Calculated properties

[DFT-HSE06] CaAl2O4 [Fd-3m]: calculated lowest direct bandgap = 6.29 eV
[DFT-HSE06] Ruddlesden–Popper LaLiO₄Ti: calculated lowest direct bandgap = 4.17 eV
[DFT-HSE06] Cs₂NiSb₂ [Imma, No. 74]: calculated lowest direct bandgap = 1.48 eV
[HSEsol] CdS₄Sc₂ [Fd3̄m, No. 227]: calculated lowest direct bandgap = 1.83 eV, theoretical density = 3.61 g/cm3, decomposition energy (negative if stable) = -21 meV atom⁻¹ [measured: optical gap 2.3 eV (spinel, optical absorption)]
[DFT-r2SCAN] Lu₂S₄Sn [Fd3̄m, No. 227]: calculated lowest direct bandgap = 1.71 eV
[DFT-HSE06] BaCa2Bi2 [P-3m1]: calculated lowest direct bandgap = 1.69 eV
[DFT-HSE06] LaLuS3 [Pnma]: calculated lowest direct bandgap = 1.34 eV
[DFT-r2SCAN] AlPO4 [Cmcm]: calculated lowest direct bandgap = 6.25 eV
[DFT-HSE06] FInO [Pbcm, No. 57]: calculated lowest direct bandgap = 2.76 eV
[DFT-PBE] Cl₅CoMo [C2/m, No. 12]: calculated lowest direct bandgap = 0.74 eV
[r²SCANh] BrMg₈RbSe₈ [Pm, No. 6]: calculated lowest direct bandgap = 3.82 eV, theoretical density = 3.28 g/cm3, decomposition energy (negative if stable) = 43 meV atom⁻¹
[DFT-HSE06] BaCuScTe3 [Cmcm]: calculated lowest direct bandgap = 1.28 eV